DFT results

Compound & Space group & Case & Theory & Result \\
\hline
YSc2InN4 & Imma & (110) surface, 9.2 Å film & r2SCAN & average distance from each atom to its closest neighbor 2.244 angstrom; slab thickness d between the centres of the outermost atoms 7.178 angstrom; shortest interatomic distance 2.160 angstrom \\
Sc5HfN4 & - & (100) slab, about 13 Å thick, orientation given in the ordered crystal's axes, with aluminum in place of the outermost scandium & PBEsol & average distance from each atom to its closest neighbor 2.112 angstrom; thickness d from the bottommost to the topmost atom 11.09 angstrom; distance from a substituent to the closest unsubstituted atom of the slab 1.998 angstrom \\
Ra2CaSeO6 & Fm-3m & (110) surface, 11.7 Å film & r2SCAN & average distance from each atom to its closest neighbor 2.064 angstrom; slab thickness d between the centres of the outermost atoms 11.14 angstrom; shortest interatomic distance 1.724 angstrom \\
TiPt3 & I4/mmm & (100) surface, 3.9 Å film & r2SCAN & average distance from each atom to its closest neighbor 2.564 angstrom; slab thickness d between the centres of the outermost atoms 2.064 angstrom; shortest interatomic distance 2.529 angstrom \\
RuPtNi2Al2 & - & (110) film, about 8 Å thick, with Cu for the outermost Al & PBEsol & average distance from each atom to its closest neighbor 2.434 angstrom; thickness d from the bottommost to the topmost atom 5.935 angstrom; distance from a substituent to the closest unsubstituted atom of the slab 2.420 angstrom \\
MgIn2P2 & P63/mmc, #194 & (10-10) facet, 13.6 Å thick film & r2SCAN & average distance from each atom to its closest neighbor 2.610 angstrom; slab thickness d between the centres of the outermost atoms 13.91 angstrom; shortest interatomic distance 2.568 angstrom \\
MgBeSe2 & I-42d, #122 & (110) facet, 6.0 Å thick film & HSE06 & average distance from each atom to its closest neighbor 2.252 angstrom; slab thickness d between the centres of the outermost atoms 4.500 angstrom; shortest interatomic distance 2.128 angstrom \\
Ti3MoC4 & I4/mmm, #139 & (100) facet, 10.7 Å thick film & r2SCAN & average distance from each atom to its closest neighbor 2.091 angstrom; slab thickness d between the centres of the outermost atoms 8.712 angstrom; shortest interatomic distance 1.958 angstrom \\